Simulation summary

| Crystal | Symmetry | Method | Remark | Bulk modulus B [GPa] |
|---|---|---|---|---|
| ZrSe₅ | Cmcm, No. 63 | optPBE-vdW | - | 25 |
| NbVMn₂ | Fm-3m, No. 225 | DFT (r2SCAN) | doubtful: a missing or small moment may come from starting with too little spin, or none | 242 |
| La3ScSe4O4 | C2 | MACE-MPA-0 (machine-learned potential) | - | 81 |
| Lu₂Ga | I4/mmm, No. 139 | hybrid DFT (HSE06) | - | 60 |
| TiSiC2 | R3m | PET-OMAD-S (machine-learned potential) | - | 180 |
| MgZnZr₆O₂ | Fm-3m, No. 225 | PBEsol+U | - | 135 |
| NaMg2AlTe4 | I-42m | PET-MAD-S 1.6 (machine-learned potential) | - | 32 |
| Ca₃ZnAg₂ | P4/mmm, No. 123 | DFT (PBEsol) | - | 40 |